Computed values

DFT (PBEsol) gives intermetallic Ag4Zn2InGa [Cmmm, No. 65] (-0.75% axial strain in the [001] direction) a DOS within ~0.2 eV of EF of 0.282 states/eV per atom.
DFT (PBEsol) gives cesium cadmium yttrium fluoride (CsCdYF6) [P312, No. 149] (remark: without LO-TO splitting) a highest-frequency Γ mode without LO–TO splitting of 445 1/cm.
r²SCAN-L gives intermetallic TaVGa [Imma, No. 74] (+1% (100) biaxial strain) a theoretical band gap of 0.0 eV.
Stillinger-Weber (force field) gives CdHgSSe3Zn2 [Cm, No. 8] a mean atomic volume of 24 Å³/atom.
LAK predicts that Ba2BrH3 [P-3m1, No. 164] (at the lattice parameters of Ba2H3I) has a theoretical smallest direct gap of 2.973 eV.
AM05 predicts that lead aluminum tantalum oxide (Pb2AlTaO6) [Fm-3m, No. 225] has a mean atomic volume of 12 Å³/atom.
r2SCAN meta-GGA predicts that barium strontium magnesium germanide (BaSrMg2Ge2) [P4mm, No. 99] has an a of 4.618 angstrom, a length of lattice vector c of 7.757 angstrom, a theoretical density of 4.205 g/cm³, an average distance from each atom to its closest neighbor of 3.021 angstrom and an average nearest-neighbor distance around Ge (CN = 4) of 2.831 angstrom.
DFT (PBEsol) gives BaCrF6 [R-3] a minimum optical phonon frequency ω_min at the Γ point (imaginary modes negative) of 47.60 1/cm.
HSE06 hybrid DFT gives intermetallic Y3Pt2NiGa3 [P-62m, No. 189] (remark: doubtful) a DOS within ~0.2 eV of EF of 0.561 states/eV per atom.
PET-MAD-S 1.6 (machine-learned potential) predicts that strontium sodium fluoride (SrNa6F8) [R-3, No. 148] has a C44 of 18.61 GPa, a Hill-averaged Poisson ratio of 0.363, a longitudinal wave speed cL in a polycrystal of 4.726 km/s, a polycrystalline transverse sound velocity of 2.194 km/s and a Debye temperature from elastic constants of 306.7 K.
DD-r²SCANH predicts that HfZrTiS6 [P3m1] has a theoretical band gap of 1.2 eV.
WC predicts that CuHf2As3 [P-4m2] has a DOS within ~0.2 eV of EF of 0.385 states/eV per atom.